At the PBE level, ordered Sc0.5Ga0.5N (space group R-3m) (biaxial ε∥ = +0.5%, (10-10) plane) shows a lowest optical phonon at the zone centre (negative if imaginary) of 114.8 cm⁻¹, a mean electronic relative permittivity of 9.116 and a long-wavelength refractive index (mean over directions) of 3.019.

According to r2SCAN, scheelite-type potassium tetraoxotechnetate(VII) has a lowest optical phonon at the zone centre (negative if imaginary) of 68.60 cm⁻¹.

At the PBEsol level, Ba2BiTaO6 (space group R-3) (biaxial ε∥ = +0.8%, (0001) plane) shows a lowest optical phonon at the zone centre (negative if imaginary) of 44.46 cm⁻¹.

According to PBEsol, α-anhydrous beryllium sulfate has a lowest optical phonon at the zone centre (negative if imaginary) of 170.2 cm⁻¹, a mean electronic relative permittivity of 2.416, a long-wavelength refractive index (mean over directions) of 1.554 and a birefringence (extraordinary less ordinary index) of 0.008.

At the LDA level, SrNbO3 (space group Pm-3m) (remark: doubtful) shows a lowest optical phonon at the zone centre (negative if imaginary) of 95.35 cm⁻¹.

At the MACE-MPA-0+D3(BJ) (machine-learned potential) level, Cs2RbI3 (space group I4/mmm) (uniaxial [001] strain of +1.5%) shows a lowest optical phonon at the zone centre (negative if imaginary) of 15.72 cm⁻¹.

According to PET-OMat-S (machine-learned potential), Ni3Zn3GaAs (space group Amm2) has a lowest optical phonon at the zone centre (negative if imaginary) of 32.08 cm⁻¹.

At the PBEsol level, BaFCl (space group P4/nmm) shows a lowest optical phonon at the zone centre (negative if imaginary) of 80.78 cm⁻¹, a mean electronic relative permittivity of 3.072, a long-wavelength refractive index (mean over directions) of 1.753 and a birefringence (extraordinary less ordinary index) of -0.013. When BaFCl (P4/nmm) is measured, the refractive index is 1.64 (tetragonal, single value).